| compound | space group | system | method | remark | result |
|---|---|---|---|---|---|
| titanium zinc antimonide TiZn5Sb | P4/mmm, no. 123 | - | LDA | - | density of states within about 0.2 eV of the Fermi level 0.538 states/eV per atom |
| Sr2LiNSe | P4/mmm, no. 123 | - | SevenNet-l3i5 (machine-learned potential) | - | shear modulus (Hill average) 28.64 GPa; Young's modulus (Hill average) 71.14 GPa; elastic constant C11 92.41 GPa; elastic constant C12 34.31 GPa; elastic constant C13 19.66 GPa; elastic constant C33 84.09 GPa |
| Pb2GeSi9 | P3m1 | - | PET-MAD-S 1.6 (machine-learned potential) | - | formation energy 0.24 eV/atom |
| V2Ir3Al | P4/mmm | - | HSE06 | - | density of states within about 0.4 eV of the Fermi level 0.560 states/eV per atom |
| CuIn4AlTe8 | P-42m | - | r2SCAN+rVV10+SOC | - | formation energy -0.41 eV/atom |
| Nb-W-Ni-Al compound Nb3WNi2Al6 | R3m, no. 160 | - | PET-OMat-S (machine-learned potential) | - | volume 14.7 Å³/atom |
| titanium tantalum zirconium nitride Ti2TaZrN4 | I4/mmm, no. 139 | lattice parameters set to Ti2TaNbN4 values | PBEsol | - | density of states within about 0.2 eV of the Fermi level 0.398 states/eV per atom |
| Ag6N2O6SeS | R3, no. 146 | - | r²SCAN | - | theoretical band gap 1.32 eV |
| cesium lithium magnesium sulfide CsLiMgS2 | C2/m, no. 12 | - | r2SCAN+rVV10 | - | theoretical band gap 3.78 eV |
| ordered Sn0.4Si0.2Ge0.4 | R3m, no. 160 | pressurized to 2 GPa | LDA | - | density of states within about 0.2 eV of the Fermi level 0.094 states/eV per atom |
| indium bismuth sulfide InBiS2 | C2/m, no. 12 | - | HSE06 | - | theoretical band gap 0.00 eV |
| BaCrF6 | R-3m | +1% biaxial strain in the (0001) plane | r²SCAN | doubtful: the run may have ended in a false, metastable or unconverged electronic or spin state | lowest optical phonon at the zone centre (negative if imaginary) -631.2 cm⁻¹ |